{"compound": "ordered Sn₀.₅Ge₀.₅Se", "space_group": "Pmc2₁, No. 26", "system": "2D sheet, 3 layers", "method": "LDA", "harmonic mean of the directional hole effective masses [m0]": 0.253}
{"compound": "ordered Ga₀.₈Al₀.₂N", "space_group": "I-4, No. 82", "method": "PBEsol", "effective mass of electrons [m0]": 0.20}
{"compound": "NbWS3Se", "space_group": "Pmm2", "system": "P substituting for S (site 2 of 3), 16.7% P", "method": "PBE+D3(BJ)", "a-axis lattice constant [angstrom]": 3.260, "b-axis lattice constant [angstrom]": 12.02, "c-axis length [angstrom]": 5.676, "average distance from the dopant site to its 3 nearest neighbors [angstrom]": 2.439, "atomic volume change ΔΩ/Ω0 [%]": -0.684}
{"compound": "Pd2TeSe3", "system": "sheet", "method": "HSE06", "remark": "doubtful: the step to a band edge, which was taken from another method's bands, may not hold here", "calculated electronic band gap [eV]": 1.97}
{"compound": "BiGeSbTe₄", "space_group": "C2/m, No. 12", "method": "rev-vdW-DF2", "volume [Å3/atom]": 31.8}
{"compound": "(110)-oriented Heusler MnNi₂Sn surface", "system": "4.2 Å film", "method": "MACE-MPA-0 (machine-learned potential)", "surface energy [J/m²]": 1.20}
{"compound": "(100)-oriented tetragonal HfO₂ surface", "system": "5.3 Å film", "method": "PBEsol", "calculated min. direct gap [eV]": 2.650, "measured": "bulk HfO2 (phase not stated): smallest direct gap 5.9 eV"}
{"compound": "AgAsBiCl", "space_group": "R3m, No. 160", "system": "2D sheet, 2 layers", "method": "PET-MAD-S 1.6+D3(BJ) (machine-learned potential)", "cleaving energy [J/m²]": 0.78}
{"compound": "barium cadmium antimonide (BaCd₂Sb₂)", "space_group": "P-3m1, No. 164", "method": "LDA", "remark": "doubtful", "density of states within about 0.2 eV of the Fermi energy [states/eV per atom]": 0.036}
{"compound": "aluminum oxide (Al₂O₃)", "space_group": "R-3, No. 148", "system": "(11-20) facet, 4.8 Å film", "method": "PBEsol", "nearest-neighbor distance averaged over all atoms [angstrom]": 1.756, "slab thickness d between the centres of the outermost atoms [angstrom]": 4.107, "minimum distance between any two atoms [angstrom]": 1.698}
{"compound": "laurionite-type BrHOPb", "system": "neutral Pb-on-Br antisite, 32-atom cell", "method": "LDA", "remark": "doubtful: the moment doesn't fit the electron count, so bands are partly filled on this k-mesh", "calculated largest eigenvalue gap in the neighborhood of the Fermi level [eV]": 1.410, "calculated energy separation between the highest filled and lowest empty states [eV]": 0.000}
{"compound": "Nb2O5", "space_group": "Pmmn", "system": "(010) surface, 19.3 Å film", "method": "r²SCAN", "surface energy [J/m²]": 0.79}